{"formula": "tungsten molybdenum oxide WMoO₆", "sg": "P4/mmm, No. 123", "xc": "WC", "remark": "doubtful: it includes the strain energy of another functional's geometry", "formation enthalpy [eV atom⁻¹]": -2.0}
{"formula": "indium gallium selenide InGaSe₂", "sg": "P-3m1, No. 164", "xc": "PBE+D3(BJ)", "formation enthalpy [eV atom⁻¹]": -0.5}
{"formula": "Ta2GeSn", "sg": "P-6m2", "xc": "DFT-r2SCAN", "formation enthalpy [eV atom⁻¹]": 1.3}
{"formula": "zirconium(IV) silicate (ZrSiO₄)", "sg": "P2₁2₁2, No. 18", "xc": "DFT-PBEsol", "formation enthalpy [eV atom⁻¹]": -3.0, "experiment": "ZrSiO4 (zircon, I41/amd): formation enthalpy = -2023.8 kJ/mol, or -3.4959 eV/atom (298 K)"}
{"formula": "Zn₂SbI", "sg": "P3m1, No. 156", "xc": "DFT (LDA)", "formation enthalpy [eV atom⁻¹]": -0.2}
{"formula": "HgMg₂STe₂", "sg": "P3m1, No. 156", "xc": "PET-OMat-S (machine-learned potential)", "formation enthalpy [eV atom⁻¹]": -0.7}
{"formula": "Hf₂SnGeO₈", "sg": "Cm, No. 8", "xc": "DFT-PBEsol", "formation enthalpy [eV atom⁻¹]": -2.6}
{"formula": "zinc iron telluride ZnFeTe₂", "sg": "Pmmm, No. 47", "xc": "DFT-PBEsol", "formation enthalpy [eV atom⁻¹]": 0.1}